A Ga atom (bonded to 4 O; 3.49 Å from the defect) at an O vacancy (charge 0; the missing O was bonded to 3 In and 1 Zn; nearest metals In at 1.8 Å, Zn at 2.1 Å, In at 2.3 Å, In at 2.3 Å and Ga at 3.3 Å) in In-Ga-Zn oxide (amorphous, 2:1:1 metal atomic ratio) was studied in DFT-r2SCAN (remark: such values missed their lab check; a learned potential made the glass), where its gallium-71 quadrupolar coupling C_Q equals 17.7 MHz and its η_Q equals 0.20.

Within HSE06 on r2SCAN geometries, a Ga atom (bonded to 4 O; 3.48 Å from the defect) at an O vacancy (charge +2; the missing O was bonded to 3 Ga; nearest metals Ga at 1.8 Å, Ga at 2.0 Å, Ga at 2.3 Å, Ga at 2.5 Å and Ga at 3.2 Å) in amorphous In-Ga mixed oxide with a molar In-to-Ga ratio of 1:5 (remark: such values missed their lab check; a learned potential made the glass; includes a lasting rearrangement of the glass) is found to have a gallium-71 quadrupolar coupling C_Q of 22.3 MHz.

Within HSE06 on r2SCAN geometries, a Ga atom (bonded to 4 O; 2.63 Å from the defect) at interstitial H (charge +1; as a hydroxyl; nearest metals Ga at 2.3 Å, Ga at 2.6 Å, In at 2.7 Å, Zn at 3.0 Å and Ga at 3.2 Å) in In-Ga-Zn oxide (amorphous, 1:4:1 metal atomic ratio) (remark: such values missed their lab check; a learned potential made the glass) is found to have a gallium-71 quadrupolar coupling C_Q of -26.5 MHz.

Within LAK on r2SCAN geometries, a Ga atom (bonded to 4 O; 2.57 Å from the defect) at interstitial H (charge -1; as a hydroxyl; nearest metals Ga at 2.4 Å, Ga at 2.5 Å, Ga at 2.6 Å, Ga at 2.6 Å and Ga at 2.9 Å) in amorphous Ga-Zn mixed oxide with a molar Ga-to-Zn ratio of 5:1 (remark: such values missed their lab check; a learned potential made the glass; metals trap two of the electrons; includes a lasting rearrangement of the glass) is found to have a gallium-71 quadrupolar coupling C_Q of 13.1 MHz.

Within LAK on r2SCAN geometries, a Ga atom (bonded to 4 O; 3.96 Å from the defect) at an O vacancy (charge +2; the missing O was bonded to 3 Ga; nearest metals Ga at 1.9 Å, Ga at 2.2 Å, Ga at 2.9 Å, Ga at 3.0 Å and Ga at 3.2 Å) in amorphous Ga₂O₃ (remark: such values missed their lab check; a learned potential made the glass; includes a lasting rearrangement of the glass) is found to have a gallium-71 quadrupolar coupling C_Q of 17.3 MHz.

A Ga atom (bonded to 4 O at 1.79 to 1.93 Å) in amorphous In-Ga mixed oxide with a molar In-to-Ga ratio of 1:2 (sample 3, generated by quenching, no defect introduced) was studied in HSE06 on r2SCAN geometries (remark: such values missed their lab check; a learned potential made the glass), where its gallium-71 quadrupolar coupling C_Q equals 31.5 MHz.

Within DFT-r2SCAN, a Ga atom (with a share of the trapped electrons; neighbours O at 1.88, 1.92 and 1.96 Å; nearest metal In at 2.77 Å; 1.6 Å from the defect) at an O vacancy (charge 0; the missing O was bonded to 2 In and 1 Ga; nearest metals Ga at 1.6 Å, In at 2.0 Å, In at 2.6 Å, In at 3.1 Å and In at 3.4 Å) in amorphous In-Ga oxide (In:Ga = 2:1) (remark: such values missed their lab check; a learned potential made the glass) is found to have a gallium-71 quadrupolar coupling C_Q of -15.8 MHz and a η_Q of 0.66.

Within DFT-r2SCAN, a Ga atom (bonded to 4 O; to 5 O without the defect; 3.09 Å from the defect) at interstitial H (charge -1; as a hydroxyl; nearest metals In at 2.5 Å, In at 2.6 Å, In at 2.7 Å, In at 2.7 Å and In at 3.0 Å) in In-Ga-Zn oxide (amorphous, 10:1:1 metal atomic ratio) (remark: such values missed their lab check; a learned potential made the glass; it may ionize in a larger cell; metals trap two of the electrons, and in HSE06 such forms are almost never as stable as charge +1; includes a lasting rearrangement of the glass) is found to have a gallium-71 quadrupolar coupling C_Q of 13.5 MHz and a η_Q of 0.55.

A Ga atom (bonded to 5 O at 1.87 to 2.06 Å) in In-Ga-Zn oxide (amorphous, 1:1:2 metal atomic ratio) (sample 8, generated by quenching, no defect introduced) was studied in HSE06 on r2SCAN geometries (remark: such values missed their lab check; a learned potential made the glass), where its gallium-71 quadrupolar coupling C_Q equals -5.1 MHz.

A Ga atom (bonded to 4 O; 4.00 Å from the defect) at an O vacancy (charge 0; the missing O was bonded to 2 Ga and 2 Zn; nearest metals Zn at 2.1 Å, Ga at 2.2 Å, Ga at 2.2 Å, Zn at 2.3 Å and Ga at 3.5 Å) in amorphous Ga-Zn mixed oxide with a molar Ga-to-Zn ratio of 2:1 was studied in LAK on r2SCAN geometries (remark: such values missed their lab check; a learned potential made the glass; the sign means little, as η is near 1), where its gallium-71 quadrupolar coupling C_Q equals 18.1 MHz.

Within DFT-r2SCAN, a Ga atom (bonded to 4 O; to 5 O without the defect; 2.38 Å from the defect) at interstitial H (charge +1; as a hydroxyl; nearest metals Ga at 2.3 Å, Ga at 2.4 Å, In at 2.8 Å, Ga at 2.9 Å and In at 3.0 Å) in In-Ga-Zn oxide (amorphous, 1:2:1 metal atomic ratio) (remark: such values missed their lab check; a learned potential made the glass; includes a lasting rearrangement of the glass) is found to have a gallium-71 quadrupolar coupling C_Q of 9.8 MHz and a η_Q of 0.19.

A Ga atom (neighbours O at 1.84, 1.90, 1.93 and 1.95 Å; H at 1.69 Å; nearest metal Zn at 2.93 Å; 1.69 Å from the defect) at an O vacancy with one H 6.8 Å away (charge +1; as H on metal; the missing O was bonded to 2 In, 1 Ga and 1 Zn; the metals nearest to the vacant site are Zn at 1.9 Å, In at 1.9 Å, Ga at 2.3 Å, In at 2.5 Å and In at 3.4 Å) in In-Ga-Zn oxide (amorphous, 3:2:1 metal atomic ratio) was studied in DFT-r2SCAN (remark: such values missed their lab check; a learned potential made the glass; includes a lasting rearrangement of the glass), where its gallium-71 quadrupolar coupling C_Q equals -12.3 MHz and its η_Q equals 0.69.

A Ga atom (bonded to 4 O; 3.08 Å from the defect) at an O vacancy holding one H (charge -1; as H on metal; the missing O was bonded to 4 In; nearest metals In at 1.8 Å, In at 1.9 Å, In at 2.1 Å, In at 2.8 Å and Ga at 3.7 Å) in In-Ga-Zn oxide (amorphous, 5:1:3 metal atomic ratio) was studied in HSE06 on r2SCAN geometries (remark: such values missed their lab check; a learned potential made the glass; it may ionize in a larger cell; metals trap two of the electrons, and in HSE06 such forms are almost never as stable as charge +1), where its gallium-71 quadrupolar coupling C_Q equals -17.4 MHz.

A Ga atom (bonded to 4 O; 3.89 Å from the defect) at two interstitial H from a split H2 (charge 0; as one H on metal and a hydroxyl; the metals nearest to either H are Zn at 1.7 Å, In at 2.1 Å, Zn at 2.5 Å, Zn at 2.5 Å and In at 2.7 Å) in amorphous InGaZnO4 (cooled at 270 K/ps) was studied in DFT-r2SCAN (remark: such values missed their lab check; a learned potential made the glass), where its gallium-71 quadrupolar coupling C_Q equals -18.3 MHz and its η_Q equals 0.28.

A Ga atom (bonded to 4 O; 3.00 Å from the defect) at interstitial H (charge -1; as a hydroxyl; nearest metals Ga at 2.4 Å, Zn at 2.5 Å, Zn at 2.5 Å, Ga at 2.8 Å and Ga at 3.0 Å) in amorphous Ga-Zn mixed oxide with a molar Ga-to-Zn ratio of 1:1 was studied in LAK on r2SCAN geometries (remark: such values missed their lab check; a learned potential made the glass; metals trap two of the electrons), where its gallium-71 quadrupolar coupling C_Q equals -14.0 MHz.

A Ga atom (bonded to 4 O at 1.80 to 1.90 Å) in amorphous Ga-Zn mixed oxide with a molar Ga-to-Zn ratio of 1:5 (sample 6, generated by quenching, no defect introduced) was studied in DFT-r2SCAN (remark: such values missed their lab check; a learned potential made the glass), where its gallium-71 quadrupolar coupling C_Q equals 18.4 MHz and its η_Q equals 0.41.

Within HSE06 on r2SCAN geometries, a Ga atom (bonded to 4 O at 1.82 to 1.95 Å) in amorphous In-Ga mixed oxide with a molar In-to-Ga ratio of 3:1 (sample 7, generated by quenching, no defect introduced) (remark: such values missed their lab check; a learned potential made the glass) is found to have a gallium-71 quadrupolar coupling C_Q of 24.6 MHz.

Within HSE06 on r2SCAN geometries, a Ga atom (bonded to 4 O; 3.83 Å from the defect) at an O vacancy holding one H (charge +1; as H on metal; the missing O was bonded to 2 In and 2 Zn; nearest metals Zn at 2.0 Å, In at 2.1 Å, In at 2.1 Å, Ga at 3.7 Å and Ga at 3.7 Å) in amorphous In-Ga-Zn oxide (In:Ga:Zn = 5:1:6) (remark: such values missed their lab check; a learned potential made the glass; includes a lasting rearrangement of the glass) is found to have a gallium-71 quadrupolar coupling C_Q of 12.5 MHz.

Within HSE06 on r2SCAN geometries, a Ga atom (with a share of the trapped electrons; neighbours O at 1.84, 1.91 and 2.11 Å; nearest metal Zn at 2.46 Å; 1.49 Å from the defect) at an O vacancy with one H 2.2 Å away (charge -1; as H on metal; the missing O was bonded to 1 In, 1 Ga and 2 Zn; the metals nearest to the vacant site are Zn at 1.4 Å, Ga at 1.5 Å, Zn at 2.0 Å, In at 2.4 Å and Zn at 3.4 Å) in amorphous In-Ga-Zn oxide (In:Ga:Zn = 4:2:3) (remark: such values missed their lab check; a learned potential made the glass; it may ionize in a larger cell; metals trap two of the electrons, and in HSE06 such forms are almost never as stable as charge +1) is found to have a gallium-71 quadrupolar coupling C_Q of 34.3 MHz and a η_Q of 0.88.

Within LAK on r2SCAN geometries, a Ga atom (bonded to 4 O; 2.93 Å from the defect) at an O vacancy holding two H (charge +2; as one H on metal and a hydroxyl; the missing O was bonded to 2 In and 1 Ga; nearest metals Ga at 1.8 Å, In at 2.1 Å, In at 2.5 Å, Ga at 2.9 Å and Zn at 3.1 Å) in amorphous In-Ga-Zn oxide (In:Ga:Zn = 2:3:1) (remark: such values missed their lab check; a learned potential made the glass) is found to have a gallium-71 quadrupolar coupling C_Q of 8.4 MHz.

Within HSE06 on r2SCAN geometries, a Ga atom (bonded to 4 O at 1.81 to 1.89 Å) (the lower in coupling of 2 such) in In-Ga-Zn oxide (amorphous, 1:1:4 metal atomic ratio) (sample 5, generated by quenching, no defect introduced) (remark: such values missed their lab check; a learned potential made the glass) is found to have a gallium-71 quadrupolar coupling C_Q of -13.2 MHz.

A Ga atom (bonded to 4 O; 3.42 Å from the defect) at an O vacancy holding one H (charge +1; as H on metal; the missing O was bonded to 3 In and 1 Zn; nearest metals In at 1.8 Å, Zn at 2.0 Å, In at 2.2 Å, Ga at 3.5 Å and Zn at 3.7 Å) in In-Ga-Zn oxide (amorphous, 2:1:2 metal atomic ratio) was studied in DFT-r2SCAN (remark: such values missed their lab check; a learned potential made the glass; includes a lasting rearrangement of the glass), where its gallium-71 quadrupolar coupling C_Q equals -8.9 MHz and its η_Q equals 0.75.